When Li2PdAl (F-43m) (averaged over orientations, single crystal with fully diffuse surfaces) is calculated with PBEsol + a Boltzmann size-effect model (remark: not checked against measurements; its bulk resistivity comes from a calculation that missed its lab check), the square-wire resistivity at 295 K and 5 nm linewidth is 22.9 uOhm cm, the square-wire resistivity at 295 K and 10 nm linewidth is 15.0 uOhm cm, the square-wire resistivity at 295 K and 20 nm linewidth is 11.0 uOhm cm and the square-wire resistivity at 295 K and 50 nm linewidth is 8.60 uOhm cm.
When Ta2N (P-3m1) ((10-10) top surface, current in that plane and perpendicular to [-12-10], single crystal with fully diffuse surfaces) is calculated with r2SCAN + a Boltzmann size-effect model (remark: not checked against measurements; its bulk resistivity comes from a calculation that missed its lab check), the square-wire resistivity at 295 K and 5 nm linewidth is 27.1 uOhm cm, the square-wire resistivity at 295 K and 10 nm linewidth is 19.4 uOhm cm and the square-wire resistivity at 295 K and 20 nm linewidth is 15.8 uOhm cm.
When CrB-type YSi ((111) top surface, current along [1-10], single crystal with fully diffuse surfaces) is calculated with r2SCAN + a Boltzmann size-effect model (remark: not checked against measurements; its bulk resistivity comes from a calculation that missed its lab check), the square-wire resistivity at 295 K and 5 nm linewidth is 137 uOhm cm, the square-wire resistivity at 295 K and 10 nm linewidth is 88.6 uOhm cm and the square-wire resistivity at 295 K and 20 nm linewidth is 64.5 uOhm cm.
When tetragonal Ni2YSi2 (I4/mmm, #139) ((111) top surface, current in that plane and perpendicular to [1-10], single crystal with fully diffuse surfaces) is calculated with r2SCAN + a Boltzmann size-effect model (remark: not checked against measurements; its bulk resistivity comes from a calculation that missed its lab check), the square-wire resistivity at 295 K and 5 nm linewidth is 26.9 uOhm cm, the square-wire resistivity at 295 K and 10 nm linewidth is 19.5 uOhm cm and the square-wire resistivity at 295 K and 20 nm linewidth is 15.9 uOhm cm.
We ran r2SCAN + a Boltzmann size-effect model on CaPt5 (P6/mmm) ((11-20) top surface, current in that plane and perpendicular to [0001], single crystal with fully diffuse surfaces) (remark: not checked against measurements; its bulk resistivity comes from a calculation that missed its lab check) and found that its square-wire resistivity at 295 K and 5 nm linewidth is 46.5 uOhm cm, its square-wire resistivity at 295 K and 10 nm linewidth is 33.2 uOhm cm and its square-wire resistivity at 295 K and 20 nm linewidth is 26.6 uOhm cm.
When NiAs-type SnIr (P63/mmc, #194) (averaged over orientations, single crystal with fully diffuse surfaces) is calculated with RPBE + a Boltzmann size-effect model (remark: not checked against measurements; its bulk resistivity comes from a calculation that missed its lab check), the square-wire resistivity at 295 K and 5 nm linewidth is 35.2 uOhm cm, the square-wire resistivity at 295 K and 10 nm linewidth is 23.2 uOhm cm, the square-wire resistivity at 295 K and 20 nm linewidth is 17.1 uOhm cm and the square-wire resistivity at 295 K and 50 nm linewidth is 13.5 uOhm cm.
When β1-ZnNi ((110) top surface, current in that plane and perpendicular to [001], single crystal with fully diffuse surfaces) is calculated with r2SCAN + a Boltzmann size-effect model (remark: not checked against measurements; its bulk resistivity comes from a calculation that missed its lab check), the square-wire resistivity at 295 K and 5 nm linewidth is 36.8 uOhm cm, the square-wire resistivity at 295 K and 10 nm linewidth is 20.5 uOhm cm and the square-wire resistivity at 295 K and 20 nm linewidth is 12.4 uOhm cm.
We ran r2SCAN + a Boltzmann size-effect model on Al (Fm-3m) ((111) top surface, current along [10-1], single crystal with fully diffuse surfaces) (remark: not checked against measurements) and found that its square-wire resistivity at 295 K and 5 nm linewidth is 13.2 uOhm cm, its square-wire resistivity at 295 K and 10 nm linewidth is 7.68 uOhm cm and its square-wire resistivity at 295 K and 20 nm linewidth is 4.87 uOhm cm.